WC predicts that Co1 Cr5 in Cmmm, No. 65 (remark: doubtful) has a density of states within about 0.2 eV of the Fermi level of 0.682 states/eV per atom, a spin polarisation near the Fermi level of 49.99 % and a largest spin moment on one atom of 1.213 μB.